Computed values

When the (10-11) facet of Ag6 Pt7 (#166) (film thickness 9.0 Å) is calculated with HISS, the mean density of states in a window of roughly ±0.2 eV centred on EF is 0.293 states/eV per atom.

We ran r²SCAN on Cd2 Po1 Se1 (#122) and found that its heat of formation is -0.55 eV/atom.

When a neutral Sb self-interstitial (Sb_i) in Ga3 Hf3 Sb3 Ti7 (#189) (cell size N_atoms = 32) is calculated with GGA-PBEsol, the mean density of states in a window of roughly ±0.4 eV centred on EF is 0.699 states/eV per atom.

We ran PET-OMat-S (machine-learned potential) on Ag2 Cd6 Sr1 Zn2 (#38) and found that its heat of formation is -0.13 eV/atom.

When the (110) surface of MoGeSi (P4/mmm) (6.9 Å film) is calculated with r²SCAN, the surface energy σ is 2.04 J m-2.

We ran HSE on the (100) facet of Li1 Rb1 Se1 (#129) (film thickness 20.5 Å) and found that its calculated lowest direct bandgap is 3.070 eV.

When K substituting for Sr in Ba5Sr2Ca5 (C2/m) (1 in 6) is calculated with AM05 (remark: doubtful: it includes the strain energy of another functional's geometry), the ΔE_sub is 0.57 eV.

We ran SCAN+rVV10 on the (100) facet of Ge1 Pt8 (#139) (film thickness 4.1 Å) and found that its E_vac − EF is 5.27 eV.

When I6 Na2 Pt1 (#148) is calculated with HLE17, the calculated lowest direct bandgap is 1.258 eV.

We ran HSE on Ag2 Al2 Pt1 Rh1 Ti2 (#115) and found that its mean density of states in a window of roughly ±0.4 eV centred on EF is 0.456 states/eV per atom.

When Co5GaAl4 (P4/mmm) is calculated with GGA-PBEsol, the mean density of states in a window of roughly ±0.2 eV centred on EF is 0.502 states/eV per atom.

We ran r²SCAN on the (001) surface of CoGe (Pnma) (12.1 Å film) and found that its surface energy σ is 1.98 J m-2.

When Ag8 Cu1 Sn2 (#12) is calculated with r²SCAN+SOC (remark: doubtful: it includes the strain energy of another functional's geometry), the heat of formation is 0.05 eV/atom.

We ran GGA-PBEsol on Y replacing U (Y_U) in Ge2 Ni2 U1 (#139) (1 out of 6) and found that its unit cell dimension a is 4.014 Å, its lattice constant c is 9.576 Å, its avg. dopant–NN distance (16 neighbors) is 3.122 Å and its relative change in volume per atom is 0.247 %.

When Ti substituting for Y in double perovskite Ba2YSbO6 (Fm-3m) (1 in 4) is calculated with GAM, the net spin magnetisation per cell is 0.999 Bohr magnetons and the largest single-site spin moment (m_max) is 0.902 Bohr magnetons.

We ran BEEF-vdW on Co replacing Zn (Co_Zn) (next to 10 Zn) in Mg1 Ni1 Zn11 (#2) (1 out of 22) (remark: doubtful) and found that its ΔE_sub is -0.53 eV.

When the (110) surface of NiMoO4 (Cmcm) (4.7 Å film) is calculated with GGA-PBEsol, the E_vac − E_CBM is 6.25 eV.

We ran r²SCAN-L on the (100) facet of Ru1 Si2 Ta2 (#12) (film thickness 8.6 Å) and found that its E_vac − EF is 4.15 eV.

When Ag1 Ga4 Y2 Zn3 (#115) is calculated with LDA, the mean density of states in a window of roughly ±0.4 eV centred on EF is 0.351 states/eV per atom.

We ran LDA on a neutral Hf self-interstitial (Hf_i) in ordered Hf0.5Zr0.5S0.5Se1.5 (#10) (cell size N_atoms = 24) and found that its calculated ε(lowest unoccupied) − ε(highest occupied) is 0.000 eV.

When a neutral S-on-Pb antisite defect (S_Pb) (site 6 of 6) in Pb3 S2 Se1 (#8) (36-atom host supercell, chemical potentials taken from the elemental phases) is calculated with r²SCAN+rVV10 (remark: doubtful: it includes the strain energy of another functional's geometry), the formation energy E_f is 2.20 eV.

We ran GGA-PBEsol on the (110) facet of Co1 Y2 Zn1 (#123) (film thickness 7.2 Å) and found that its largest single-site spin moment (m_max) is 0.000 Bohr magnetons.

We ran r²SCAN on the (010) facet of Au3 Mg8 Sn2 (#65) (film thickness 13.7 Å) and found that its mean density of states in a window of roughly ±0.2 eV centred on EF is 0.477 states/eV per atom.

We ran HSEsol on a (110) surface slab of In2 La1 Y3 (thickness ≈ 9 Å, indexed as {10-10} in the underlying hexagonal cell, Ga substituted for the outermost In) and found that its E_vac − EF is 3.58 eV.